Computed values

Ga<sub>2</sub>NSb (#26), at p = 2 GPa | DFT-PBEsol | density of states within about 0.2 eV of the Fermi level: 0.224 states/eV per atom
YMnCo<sub>4</sub> (#216) | DFT-PBEsol | density of states within about 0.2 eV of the Fermi level: 1.149 states/eV per atom | spin polarisation near the Fermi level: -73.65 % | largest spin moment on one atom: 3.640 μB
BaCdGa<sub>3</sub> (#119) | DFT (r2SCAN) | density of states within about 0.2 eV of the Fermi level: 0.328 states/eV per atom
Mg<sub>2</sub>CuZnO<sub>4</sub> (#25) | optB88-vdW | density of states within about 0.2 eV of the Fermi level: 0.102 states/eV per atom
Au<sub>3</sub>In (#25), at the lattice parameters of Au<sub>3</sub>Ag | hybrid DFT (HSE06) | density of states within about 0.2 eV of the Fermi level: 0.244 states/eV per atom | mean Fermi velocity: 12.10 10⁵ m/s
Ti<sub>5</sub>Si (#155) | LDA+SOC | density of states within about 0.2 eV of the Fermi level: 0.996 states/eV per atom
Al<sub>5</sub>Sn (#65) | WC | density of states within about 0.2 eV of the Fermi level: 0.408 states/eV per atom
HfZr3Zn4 (Im-3m) | hybrid DFT (HSE06) | density of states within about 0.2 eV of the Fermi level: 0.202 states/eV per atom | shear modulus (Hill average): 56.00 GPa | Young's modulus (Hill average): 144.2 GPa | Poisson's ratio (Hill average): 0.287 | longitudinal speed of sound in a polycrystal: 4.824 km/s | transverse speed of sound in a polycrystal: 2.635 km/s
MoSSe3V (P3m1) | r²SCAN-L | density of states within about 0.2 eV of the Fermi level: 0.116 states/eV per atom | spin polarisation near the Fermi level: -65.63 % | largest spin moment on one atom: 0.997 μB
Ru<sub>3</sub>Ir (#25) | hybrid DFT (HSE06) | density of states within about 0.2 eV of the Fermi level: 0.680 states/eV per atom
TaPt (#129) | hybrid DFT (HSE06) | density of states within about 0.2 eV of the Fermi level: 0.322 states/eV per atom | mean Fermi velocity: 7.435 10⁵ m/s | shear modulus (Hill average): 107.6 GPa | Young's modulus (Hill average): 283.0 GPa | elastic constant C11: 338.3 GPa | elastic constant C12: 244.2 GPa
ZrAuF<sub>6</sub> (#2) | DFT-PBEsol | density of states within about 0.2 eV of the Fermi level: 0.549 states/eV per atom
Ti<sub>2</sub>Nb (#139) | DFT-PBEsol | density of states within about 0.2 eV of the Fermi level: 1.633 states/eV per atom | mean Fermi velocity: 2.810 10⁵ m/s | Drude plasma energy (mean over directions): 5.136 eV | Drude plasma energy (in the basal plane): 5.044 eV | Drude plasma energy (along c): 5.314 eV | resistivity times mean free path, ρλ (mean over directions): 6.603 10⁻¹⁶ Ω m²
MnSn (P213) | HISS | density of states within about 0.2 eV of the Fermi level: 0.422 states/eV per atom | spin polarisation near the Fermi level: -23.65 % | largest spin moment on one atom: 4.465 μB
V<sub>6</sub>MoRh (#65) | r²SCAN+SOC | density of states within about 0.2 eV of the Fermi level: 0.840 states/eV per atom
TiCoIrAl (#47), at the lattice parameters of TiCoNiAl | PBEsol+SOC | density of states within about 0.2 eV of the Fermi level: 0.625 states/eV per atom | largest spin moment on one atom: 0.615 μB | largest orbital moment on one atom, in size: 0.017 μB
La<sub>2</sub>PtZn (#38) | rMS-RPBEl | density of states within about 0.2 eV of the Fermi level: 0.914 states/eV per atom | mean Fermi velocity: 2.772 10⁵ m/s
TaWPd2 (P4mm) | DFT (r2SCAN) | density of states within about 0.2 eV of the Fermi level: 1.043 states/eV per atom | mean Fermi velocity: 2.773 10⁵ m/s
ZrTiC<sub>2</sub> (#123) | DFT (LDA) | density of states within about 0.2 eV of the Fermi level: 0.160 states/eV per atom | mean Fermi velocity: 5.008 10⁵ m/s
SrPdP (#109) | DFT (LDA) | density of states within about 0.2 eV of the Fermi level: 0.422 states/eV per atom | shear modulus (Hill average): 39.71 GPa | Young's modulus (Hill average): 104.2 GPa | elastic constant C11: 127.9 GPa | elastic constant C12: 60.63 GPa | elastic constant C13: 74.00 GPa
BaLaCd2Sn2 (P-3m1) | DFT-PBEsol | density of states within about 0.2 eV of the Fermi level: 0.503 states/eV per atom | Drude plasma energy (mean over directions): 2.932 eV | Drude plasma energy (in the basal plane): 3.487 eV | Drude plasma energy (along c): 1.216 eV | resistivity times mean free path, ρλ (mean over directions): 26.91 10⁻¹⁶ Ω m² | resistivity times mean free path, ρλ (in the basal plane): 19.55 10⁻¹⁶ Ω m²
ZrTiFe<sub>4</sub> (#216) | r²SCAN+rVV10 (remark: doubtful) | density of states within about 0.2 eV of the Fermi level: 0.614 states/eV per atom | spin polarisation near the Fermi level: -0.64 % | largest spin moment on one atom: 2.495 μB
ZrTiSi (#46) | hybrid DFT (HSE06) | density of states within about 0.2 eV of the Fermi level: 0.355 states/eV per atom
Zn4AuCu (P4/mmm) | LDA (VWN) | density of states within about 0.2 eV of the Fermi level: 0.254 states/eV per atom
RhPt (#166) | rSCAN | density of states within about 0.2 eV of the Fermi level: 1.645 states/eV per atom | mean Fermi velocity: 4.316 10⁵ m/s
MoCo<sub>2</sub> (#63), at p = 20 GPa | r²SCAN+rVV10+SOC | density of states within about 0.2 eV of the Fermi level: 0.932 states/eV per atom
Au<sub>2</sub>Ge<sub>2</sub>BiSb (#6), under uniaxial strain of +1% in the [001] direction, other dimensions fixed | hybrid DFT (HSE06) (remark: doubtful: it relaxed to a cell whose proportions differ from the given one's by over 8%) | density of states within about 0.2 eV of the Fermi level: 0.402 states/eV per atom | energy relative to the unstrained cell: 0.689 meV/atom | uniaxial stress, positive in tension: 0.752 GPa
Nb5MoSn2 (P-4m2) | DFT-PBEsol | density of states within about 0.2 eV of the Fermi level: 1.124 states/eV per atom
V<sub>2</sub>Ir<sub>3</sub>Mg (#123) | DFT (r2SCAN) | density of states within about 0.2 eV of the Fermi level: 0.886 states/eV per atom | Drude plasma energy (mean over directions): 5.523 eV | Drude plasma energy (in the basal plane): 5.916 eV | Drude plasma energy (along c): 4.637 eV | resistivity times mean free path, ρλ (mean over directions): 8.051 10⁻¹⁶ Ω m² | resistivity times mean free path, ρλ (in the basal plane): 6.737 10⁻¹⁶ Ω m²
Ga<sub>4</sub>N<sub>3</sub>As (#156), -1.5% axial strain in the [1-100] direction | hybrid DFT (HSE06) | density of states within about 0.2 eV of the Fermi level: 0.042 states/eV per atom | energy relative to the unstrained cell: 2.186 meV/atom | uniaxial stress, positive in tension: -3.410 GPa
Cu<sub>3</sub>AuZn<sub>4</sub> (#123) | DFT-PBEsol | density of states within about 0.2 eV of the Fermi level: 0.252 states/eV per atom
BaAuZn2Si (I4mm) | DFT-PBEsol | density of states within about 0.2 eV of the Fermi level: 0.369 states/eV per atom | shear modulus (Hill average): 34.23 GPa | Young's modulus (Hill average): 88.86 GPa | elastic constant C11: 122.3 GPa | elastic constant C12: 34.15 GPa | elastic constant C13: 60.42 GPa